First-principles data

r2SCAN gives AgS2Se2Y5 (C2/m, no. 12) a mean distance from Se to its 6 nearest neighbours of 2.894 Å and a mean distance from S to its 6 nearest neighbours of 2.796 Å.

r2SCAN gives SSe3Ti5 (Cm, no. 8) a mean distance from Se to its 6 nearest neighbours of 2.618 Å and a mean distance from S to its 6 nearest neighbours of 2.502 Å.

HSE06 predicts that AcLaSe2Te2Tl2 (P2/m, no. 10) has a mean distance from Se to its 6 nearest neighbours of 3.352 Å and a mean distance from Te to its 6 nearest neighbours of 3.335 Å.

r2SCAN predicts that As2S3Sc6Se (C2, no. 5) has a mean distance from Se to its 6 nearest neighbours of 2.753 Å and a mean distance from S to its 6 nearest neighbours of 2.648 Å.

HSE06 gives Mg5S2Se2Te (Cm, no. 8) a mean distance from Se to its 6 nearest neighbours of 2.745 Å and a mean distance from S to its 6 nearest neighbours of 2.668 Å.

r2SCAN gives Ge2Se3Sn6Te5 (Immm, no. 71) a mean distance from Se to its 6 nearest neighbours of 3.048 Å.

r2SCAN+D3(BJ) predicts that Nb5OSe (Cmmm, no. 65) has a mean distance from Se to its 6 nearest neighbours of 2.847 Å.

r2SCAN predicts that Pb2SSe2Sn2Te (Pmm2, no. 25) has a mean distance from Se to its 6 nearest neighbours of 3.083 Å.

PBEsol gives In8SSe3 (Cm, no. 8) a mean distance from Se to its 6 nearest neighbours of 2.905 Å and a mean distance from S to its 6 nearest neighbours of 2.836 Å.

r2SCAN gives Sc5SiSe3S (Cm) a mean distance from Se to its 6 nearest neighbours of 2.749 Å and a mean distance from S to its 6 nearest neighbours of 2.676 Å.

PBEsol predicts that Pb6Sn6S8TeSe3 (Cm) has a mean distance from Se to its 6 nearest neighbours of 2.992 Å and a mean distance from Te to its 6 nearest neighbours of 3.111 Å.

r2SCAN predicts that Ti5SeS3 (Cm) has a mean distance from Se to its 6 nearest neighbours of 2.613 Å and a mean distance from S to its 6 nearest neighbours of 2.499 Å.

PBEsol gives GePb2Se2Te (C2/m, no. 12) a mean distance from Se to its 6 nearest neighbours of 2.984 Å.

HSE06 predicts that Mg5Se5SrTe (P1, no. 1) has a mean distance from Se to its 6 nearest neighbours of 2.831 Å.

HSE06 gives Pb6S2SeTe3 (C2, no. 5) a mean distance from Se to its 6 nearest neighbours of 3.111 Å and a mean distance from Te to its 6 nearest neighbours of 3.219 Å.

r2SCAN predicts that MgPb7S7Se (Cm, no. 8) has a mean distance from Se to its 6 nearest neighbours of 2.985 Å and a mean distance from S to its 6 nearest neighbours of 2.964 Å.